DFT results

Formula, Case, Method, Remark, Result
"indium zinc oxide (amorphous, 1 In per 2 Zn)", "O atom (neighbours Zn at 1.96 Å (which has 4 O), In at 2.06 Å (5 O), Zn at 2.20 Å (4 O), In at 2.38 Å (6 O); 2.43 Å from the defect) at interstitial H (charge -1; as H on metal; nearest metals Zn at 1.7 Å, Zn at 2.0 Å, In at 2.0 Å, In at 2.8 Å and Zn at 3.3 Å)", HSE06 on r2SCAN geometries, such values missed their lab check; a learned potential made the glass; it may ionize in a larger cell; usually not the lowest form at this charge, nuclear quadrupole coupling constant C_Q of ¹⁷O -4.02 MHz; electric field gradient asymmetry parameter 0.31
amorphous indium gallium zinc oxide with an atomic ratio of In:Ga:Zn = 3:2:1, "O atom (bonded to 2 In, 1 Ga and 1 Zn; 3.53 Å from the defect) at an O vacancy with one H 6.8 Å away (charge +1; as H on metal; the missing O was bonded to 2 In, 1 Ga and 1 Zn; the metals nearest to the vacant site are Zn at 1.9 Å, In at 1.9 Å, Ga at 2.3 Å, In at 2.5 Å and In at 3.4 Å)", HSE06 on r2SCAN geometries, such values missed their lab check; a learned potential made the glass; includes a lasting rearrangement of the glass, nuclear quadrupole coupling constant C_Q of ¹⁷O 2.15 MHz
amorphous indium gallium zinc oxide with an atomic ratio of In:Ga:Zn = 2:1:1, "O atom (bonded to 1 In, 1 Ga and 2 Zn; 2.85 Å from the defect) at an O vacancy with one H 2.6 Å away (charge -1; as H on metal; the missing O was bonded to 2 In and 2 Zn; the metals nearest to the vacant site are Zn at 1.6 Å, In at 1.9 Å, In at 2.1 Å, Zn at 2.5 Å and Zn at 3.5 Å)", HSE06 on r2SCAN geometries, "such values missed their lab check; a learned potential made the glass; metals trap two of the electrons, and in HSE06 such forms are almost never as stable as charge +1", nuclear quadrupole coupling constant C_Q of ¹⁷O 3.25 MHz
amorphous indium gallium zinc oxide with an atomic ratio of In:Ga:Zn = 2:1:2, "O atom (bonded to 1 In, 1 Ga and 1 Zn; 2.46 Å from the defect) at interstitial H (charge +1; as a hydroxyl; nearest metals Zn at 2.4 Å, In at 2.7 Å, In at 2.7 Å, In at 2.8 Å and Zn at 2.9 Å)", HSE06 on r2SCAN geometries, such values missed their lab check; a learned potential made the glass, nuclear quadrupole coupling constant C_Q of ¹⁷O 4.70 MHz
amorphous In-Ga-Zn oxide (In:Ga:Zn = 3:1:2), "O atom (bonded to 4 In; 3.86 Å from the defect) at an O vacancy holding two H (charge 0; as two H on metals; the missing O was bonded to 1 In and 2 Zn; nearest metals Zn at 2.0 Å, In at 2.0 Å, Zn at 2.3 Å, In at 3.2 Å and Ga at 3.5 Å)", DFT-r2SCAN, such values missed their lab check; a learned potential made the glass, nuclear quadrupole coupling constant C_Q of ¹⁷O 2.71 MHz; electric field gradient asymmetry parameter 0.65
"indium gallium oxide (amorphous, 3 In per 1 Ga)", "O atom (bonded to 3 In and 1 Ga; 3.77 Å from the defect) at interstitial H (charge -1; as H on metal; nearest metals In at 1.8 Å, In at 1.9 Å, In at 2.9 Å, In at 3.2 Å and In at 3.3 Å)", LAK on r2SCAN geometries, "such values missed their lab check; a learned potential made the glass; usually not the lowest form at this charge; the sign means little, as η is near 1", nuclear quadrupole coupling constant C_Q of ¹⁷O -1.56 MHz
amorphous In-Zn oxide (In:Zn = 1:3), "O atom (bonded to 4 Zn; 3.08 Å from the defect) at an O vacancy with one H 2.2 Å away (charge -1; as H on metal; the missing O was bonded to 1 In and 3 Zn; the metals nearest to the vacant site are Zn at 1.6 Å, In at 1.9 Å, Zn at 2.1 Å, Zn at 2.2 Å and Zn at 3.2 Å)", HSE06 on r2SCAN geometries, "such values missed their lab check; a learned potential made the glass; the structure isn't a minimum in HSE06; it may ionize in a larger cell; metals trap two of the electrons, and in HSE06 such forms are almost never as stable as charge +1", nuclear quadrupole coupling constant C_Q of ¹⁷O 3.26 MHz
"indium zinc oxide (amorphous, 5 In per 1 Zn)", "O atom (bonded to 3 In and 1 Zn; 3.48 Å from the defect) at interstitial H (charge +1; as a hydroxyl; nearest metals Zn at 2.5 Å, In at 2.6 Å, In at 2.6 Å, In at 3.0 Å and Zn at 3.2 Å)", DFT-r2SCAN, such values missed their lab check; a learned potential made the glass, nuclear quadrupole coupling constant C_Q of ¹⁷O 1.87 MHz; electric field gradient asymmetry parameter 0.40
amorphous InGaZnO4, "O atom (bonded to 3 In; 3.32 Å from the defect) at an O vacancy with one H 2.3 Å away (charge -1; as H on metal; the missing O was bonded to 3 In and 1 Ga; the metals nearest to the vacant site are In at 1.9 Å, In at 1.9 Å, Ga at 2.1 Å, In at 2.6 Å and Ga at 3.6 Å)", DFT-r2SCAN, "such values missed their lab check; a learned potential made the glass; it may ionize in a larger cell; metals trap two of the electrons, and in HSE06 such forms are almost never as stable as charge +1", nuclear quadrupole coupling constant C_Q of ¹⁷O 4.68 MHz; electric field gradient asymmetry parameter 0.71
amorphous In-Ga-Zn oxide (In:Ga:Zn = 2:1:3), "O atom (bonded to 2 In and 2 Zn; 2.66 Å from the defect) at an O vacancy holding one H (charge -1; as H on metal; the missing O was bonded to 2 In and 2 Zn; nearest metals Zn at 1.8 Å, Zn at 1.9 Å, In at 2.4 Å, In at 3.1 Å and Zn at 3.5 Å)", LAK on r2SCAN geometries, "such values missed their lab check; a learned potential made the glass; the structure isn't a minimum in HSE06; it may ionize in a larger cell; metals trap two of the electrons, and in HSE06 such forms are almost never as stable as charge +1", nuclear quadrupole coupling constant C_Q of ¹⁷O -1.58 MHz
"indium gallium oxide (amorphous, 1 In per 1 Ga)", "O atom (bonded to 1 In and 3 Ga; 3.27 Å from the defect) at an O vacancy with one H 3.4 Å away (charge -1; as H on metal; the missing O was bonded to 3 In and 1 Ga; the metals nearest to the vacant site are In at 1.5 Å, In at 2.0 Å, Ga at 2.2 Å, In at 3.3 Å and Ga at 3.6 Å)", HSE06 on r2SCAN geometries, "such values missed their lab check; a learned potential made the glass; metals trap two of the electrons, and in HSE06 such forms are almost never as stable as charge +1", nuclear quadrupole coupling constant C_Q of ¹⁷O 3.59 MHz
"indium zinc oxide (amorphous, 1 In per 1 Zn)", "O atom (bonded to 2 In and 2 Zn at 1.93 to 2.20 Å) (the lower in coupling of 2 such), defect-free quenched configuration #7", DFT-r2SCAN, such values missed their lab check; a learned potential made the glass, nuclear quadrupole coupling constant C_Q of ¹⁷O 0.96 MHz; electric field gradient asymmetry parameter 0.71
amorphous indium gallium zinc oxide with an atomic ratio of In:Ga:Zn = 1:2:1, "O atom (bonded to 1 In, 1 Ga and 2 Zn; 2.84 Å from the defect) at interstitial H (charge -1; as H on metal; nearest metals Zn at 1.7 Å, Ga at 1.9 Å, Zn at 2.4 Å, Ga at 2.5 Å and In at 3.4 Å)", DFT-r2SCAN, such values missed their lab check; a learned potential made the glass; usually not the lowest form at this charge, nuclear quadrupole coupling constant C_Q of ¹⁷O 3.56 MHz; electric field gradient asymmetry parameter 0.24
amorphous In-Ga-Zn oxide (In:Ga:Zn = 1:4:1), "O atom (bonded to 1 In and 2 Ga; 2.84 Å from the defect) at an O vacancy (charge +2; the missing O was bonded to 1 In and 2 Ga; nearest metals In at 1.8 Å, Ga at 2.2 Å, Ga at 2.5 Å, In at 3.2 Å and Ga at 3.5 Å)", LAK on r2SCAN geometries, such values missed their lab check; a learned potential made the glass; includes a lasting rearrangement of the glass, nuclear quadrupole coupling constant C_Q of ¹⁷O 5.13 MHz
amorphous indium gallium zinc oxide with an atomic ratio of In:Ga:Zn = 1:3:6, "O atom (bonded to 1 In, 1 Ga and 1 Zn; 2.72 Å from the defect) at an O vacancy (charge +2; the missing O was bonded to 1 In and 3 Zn; nearest metals Zn at 2.0 Å, Zn at 2.0 Å, In at 2.4 Å, Zn at 2.5 Å and Zn at 2.9 Å)", DFT-r2SCAN, such values missed their lab check; a learned potential made the glass, nuclear quadrupole coupling constant C_Q of ¹⁷O 4.11 MHz; electric field gradient asymmetry parameter 0.50
amorphous indium gallium zinc oxide with an atomic ratio of In:Ga:Zn = 3:1:1, "O atom (bonded to 2 In and 1 Ga; 3.11 Å from the defect) at an O vacancy with one H 3.6 Å away (charge -1; as H on metal; the missing O was bonded to 3 In; the metals nearest to the vacant site are Ga at 1.7 Å, In at 1.7 Å, In at 2.3 Å, In at 3.1 Å and In at 3.1 Å)", LAK on r2SCAN geometries, "such values missed their lab check; a learned potential made the glass; it may ionize in a larger cell; metals trap two of the electrons, and in HSE06 such forms are almost never as stable as charge +1", nuclear quadrupole coupling constant C_Q of ¹⁷O 4.54 MHz
"gallium zinc oxide (amorphous, 1 Ga per 5 Zn)", "O atom (bonded to 4 Zn; 3.74 Å from the defect) at interstitial H (charge -1; as a hydroxyl; nearest metals Zn at 2.5 Å, Zn at 2.5 Å, Zn at 2.6 Å, Zn at 2.6 Å and Zn at 2.9 Å)", LAK on r2SCAN geometries, "such values missed their lab check; a learned potential made the glass; it may ionize in a larger cell; metals trap two of the electrons, and in HSE06 such forms are almost never as stable as charge +1; includes a lasting rearrangement of the glass", nuclear quadrupole coupling constant C_Q of ¹⁷O -1.97 MHz
"indium gallium oxide (amorphous, 1 In per 5 Ga)", "O atom (bonded to 3 Ga; 3.50 Å from the defect) at an O vacancy holding one H (charge -1; as H on metal; the missing O was bonded to 1 In and 2 Ga; nearest metals In at 1.8 Å, Ga at 2.0 Å, Ga at 2.2 Å, Ga at 3.3 Å and Ga at 3.5 Å)", HSE06 on r2SCAN geometries, "such values missed their lab check; a learned potential made the glass; metals trap two of the electrons, and in HSE06 such forms are almost never as stable as charge +1", nuclear quadrupole coupling constant C_Q of ¹⁷O 5.72 MHz
amorphous indium gallium zinc oxide with an atomic ratio of In:Ga:Zn = 10:1:1, "O atom (bonded to 2 In and 1 Ga; 3.57 Å from the defect) at interstitial H (charge +1; as a hydroxyl; nearest metals In at 2.5 Å, In at 2.6 Å, In at 2.6 Å, In at 2.7 Å and In at 3.2 Å)", DFT-r2SCAN, such values missed their lab check; a learned potential made the glass, nuclear quadrupole coupling constant C_Q of ¹⁷O 3.73 MHz; electric field gradient asymmetry parameter 0.80
"gallium zinc oxide (amorphous, 5 Ga per 1 Zn)", "O atom (of a hydroxyl; neighbours Ga at 1.94 Å (which has 3 O), Ga at 2.03 Å (6 O), Zn at 2.10 Å (5 O); H at 1.019 Å; 1.02 Å from the defect) at interstitial H (charge -1; as a hydroxyl; nearest metals Zn at 2.5 Å, Ga at 2.5 Å, Ga at 2.6 Å, Ga at 2.6 Å and Ga at 2.8 Å)", DFT-r2SCAN, such values missed their lab check; a learned potential made the glass; metals trap two of the electrons, nuclear quadrupole coupling constant C_Q of ¹⁷O 4.29 MHz; electric field gradient asymmetry parameter 0.56
"gallium zinc oxide (amorphous, 2 Ga per 1 Zn)", "O atom (bonded to 2 Ga and 1 Zn at 1.81 to 2.01 Å), defect-free quenched configuration #5", DFT-r2SCAN, such values missed their lab check; a learned potential made the glass, nuclear quadrupole coupling constant C_Q of ¹⁷O 5.39 MHz; electric field gradient asymmetry parameter 0.58
amorphous indium gallium zinc oxide with an atomic ratio of In:Ga:Zn = 2:3:1, "O atom (bonded to 1 In, 1 Ga and 2 Zn; 3.19 Å from the defect) at interstitial H (charge -1; as a hydroxyl; nearest metals Ga at 2.4 Å, Ga at 2.8 Å, Zn at 2.8 Å, In at 2.9 Å and In at 3.1 Å)", DFT-r2SCAN, "such values missed their lab check; a learned potential made the glass; it may ionize in a larger cell; metals trap two of the electrons, and in HSE06 such forms are almost never as stable as charge +1; includes a lasting rearrangement of the glass", nuclear quadrupole coupling constant C_Q of ¹⁷O -4.93 MHz; electric field gradient asymmetry parameter 0.39
"indium gallium oxide (amorphous, 2 In per 1 Ga)", "O atom (bonded to 3 In and 1 Ga at 1.93 to 2.26 Å), defect-free quenched configuration #3", HSE06 on r2SCAN geometries, such values missed their lab check; a learned potential made the glass, nuclear quadrupole coupling constant C_Q of ¹⁷O 2.97 MHz
amorphous In2O3, "O atom (bonded to 4 In at 2.05 to 2.36 Å), defect-free quenched configuration #5", HSE06 on r2SCAN geometries, such values missed their lab check; a learned potential made the glass, nuclear quadrupole coupling constant C_Q of ¹⁷O 2.79 MHz
amorphous In-Ga-Zn oxide (In:Ga:Zn = 5:1:6), "O atom (bonded to 3 In and 1 Zn; 2.69 Å from the defect) at interstitial H (charge -1; as H on metal; nearest metals Zn at 1.7 Å, Zn at 1.9 Å, In at 2.3 Å, Zn at 2.5 Å and Zn at 3.1 Å)", DFT-r2SCAN, "such values missed their lab check; a learned potential made the glass; usually not the lowest form at this charge; includes a lasting rearrangement of the glass; the sign means little, as η is near 1", nuclear quadrupole coupling constant C_Q of ¹⁷O -2.58 MHz; electric field gradient asymmetry parameter 1
amorphous indium gallium zinc oxide with an atomic ratio of In:Ga:Zn = 1:1:2, "O atom (bonded to 2 In and 2 Zn at 1.97 to 2.29 Å), defect-free quenched configuration #8", HSE06 on r2SCAN geometries, "such values missed their lab check; a learned potential made the glass; the sign means little, as η is near 1", nuclear quadrupole coupling constant C_Q of ¹⁷O 1.63 MHz
"indium gallium oxide (amorphous, 1 In per 2 Ga)", "O atom (bonded to 2 In and 1 Ga; 3.50 Å from the defect) at an O vacancy holding two H (charge 0; as two H on metals; the missing O was bonded to 3 Ga; nearest metals Ga at 1.9 Å, Ga at 2.3 Å, Ga at 2.4 Å, Ga at 2.9 Å and Ga at 3.0 Å)", DFT-r2SCAN, such values missed their lab check; a learned potential made the glass, nuclear quadrupole coupling constant C_Q of ¹⁷O 3.67 MHz; electric field gradient asymmetry parameter 0.45
amorphous indium gallium zinc oxide with an atomic ratio of In:Ga:Zn = 4:2:3, "O atom (neighbours In at 2.00 Å (which has 5 O), In at 2.04 Å (5 O), In at 2.10 Å (5 O); 2.44 Å from the defect) at an O vacancy holding two H (charge 0; as two H on metals; the missing O was bonded to 1 In, 1 Ga and 2 Zn; nearest metals Ga at 1.6 Å, Zn at 1.9 Å, In at 2.5 Å, Zn at 2.7 Å and Zn at 3.4 Å)", LAK on r2SCAN geometries, such values missed their lab check; a learned potential made the glass, nuclear quadrupole coupling constant C_Q of ¹⁷O 5.12 MHz; electric field gradient asymmetry parameter 0.47
"indium zinc oxide (amorphous, 2 In per 1 Zn)", "O atom (neighbours Zn at 1.86 Å (which has 4 O), Zn at 1.90 Å (4 O), In at 2.09 Å (6 O); 2.34 Å from the defect) at interstitial H (charge -1; as H on metal; nearest metals In at 1.9 Å, In at 2.0 Å, Zn at 2.5 Å, Zn at 2.8 Å and In at 3.0 Å)", HSE06 on r2SCAN geometries, such values missed their lab check; a learned potential made the glass; usually not the lowest form at this charge, nuclear quadrupole coupling constant C_Q of ¹⁷O 5.46 MHz; electric field gradient asymmetry parameter 0.55
amorphous In-Ga-Zn oxide (In:Ga:Zn = 1:3:2), "O atom (bonded to 1 In, 1 Ga and 1 Zn at 1.82 to 2.24 Å), defect-free, quenched sample 6", DFT-r2SCAN, such values missed their lab check; a learned potential made the glass, nuclear quadrupole coupling constant C_Q of ¹⁷O 2.73 MHz; electric field gradient asymmetry parameter 0.80
amorphous In-Ga-Zn oxide (In:Ga:Zn = 4:1:1), "O atom (bonded to 4 In; 3.83 Å from the defect) at interstitial H (charge -1; as H on metal; nearest metals In at 1.8 Å, Zn at 2.0 Å, In at 2.6 Å, Ga at 3.0 Å and Ga at 3.2 Å)", HSE06 on r2SCAN geometries, such values missed their lab check; a learned potential made the glass; usually not the lowest form at this charge, nuclear quadrupole coupling constant C_Q of ¹⁷O -2.09 MHz
"gallium zinc oxide (amorphous, 1 Ga per 2 Zn)", "O atom (bonded to 4 Zn; 3.18 Å from the defect) at interstitial H (charge -1; as a hydroxyl; nearest metals Ga at 2.4 Å, Zn at 2.4 Å, Zn at 2.5 Å, Zn at 2.6 Å and Zn at 2.7 Å)", HSE06 on r2SCAN geometries, "such values missed their lab check; a learned potential made the glass; metals trap two of the electrons, and in HSE06 such forms are almost never as stable as charge +1", nuclear quadrupole coupling constant C_Q of ¹⁷O 2.92 MHz